First-principles data

* single W adatom on F-terminated Si(111) (one F per surface Si atom): r2SCAN+rVV10 (remark: a lower site may have been missed; the adatom is metastable, as it's lower once it enters or rearranges the surface; an idealized termination) shortest distance to an Si atom at the most stable adsorption site 2.36 Å, vertical adatom height in the most favourable adsorption site, referenced to the clean surface's outermost atom -1.11 Å, atoms-in-molecules (AIM) charge at the lowest-energy site 0.16 e, adatom local spin magnetic moment, magnitude, by Hirshfeld analysis at the energetically most favorable site 0.00 Bohr magnetons
* a single Ti adatom on bare CoSi2(111), ending in a Si-Co-Si trilayer: r2SCAN+rVV10 shortest distance to an Si atom at the most stable adsorption site 2.47 Å, vertical adatom height in the most favourable adsorption site, referenced to the clean surface's outermost atom 0.90 Å, atoms-in-molecules (AIM) charge at the lowest-energy site 1.31 e, adatom local spin magnetic moment, magnitude, by Hirshfeld analysis at the energetically most favorable site 0.00 Bohr magnetons